DFT results

According to MS0, the Ca-Co-Pb compound CaCo2Pb2 in I4/mmm has an atomic volume of 21.0 Å³ per atom.
According to PET-OMat-S (machine-learned potential), the Ba-Mg compound Ba5Mg in Cmmm has an atomic volume of 54.8 Å³ per atom.
According to HSE06, the Ag-Au-Al compound Ag4Au4Al in Cm (biaxial ε∥ = +1%, (001) plane) has an atomic volume of 17.4 Å³ per atom.
According to MACE-MPA-0 (machine-learned potential), InGaAlN3 (indium gallium aluminum nitride) in I2_12_12_1 (remark: doubtful: a label or description may not fit the structure that was computed) has an atomic volume of 12.5 Å³ per atom.